Calculated properties

crystal  case  functional  remark  mean ICOHP of the intact back bonds to Si before the modification (lifted surface Si bonded to 2 Cl and 1 H of the added atoms) [eV]  mean ICOHP of the intact back bonds to Si after the modification (lifted surface Si bonded to 2 Cl and 1 H of the added atoms) [eV]
H-terminated Si(111) (one H per top Si atom) with 5.2 HCl per nm² adsorbed  surface unit cell of 1.15 nm²  r2SCAN+rVV10  a rebuilt layer, which a real surface needn't reach; from a provisional projection  -5.55  -5.59